First-principles data

[r2SCAN meta-GGA] Cu6PtO8 [#10] (remark: the magnetic order is undecided): magnetization M = 0.01 Bohr magnetons per atom
[r2SCAN meta-GGA] Fe3Al2Si3O12 [#230]: ΔHf = -2.56 eV atom⁻¹ [expt.: formation enthalpy -5260.6 kJ/mol (almandine, 298 K)]